YbVO4 (I41/amd), (100) surface, 7.0 Å film by LDA → total magnetic moment per atom 0.17 μB/atom
WFeIr₂ (I4/mmm) by GGA-PBEsol → total magnetic moment per atom 0.54 μB/atom